crystal & space group & case & method & calculated energy gap [eV] \\
\hline
Co3TlN & Pm-3m, no. 221 & no spin & vdW-DF & 0.00 \\
tetragonal Au$_2$ZnSnS$_4$ & I$\bar{4}$2m, No. 121 & - & hybrid DFT (HSE06) & 0.28 \\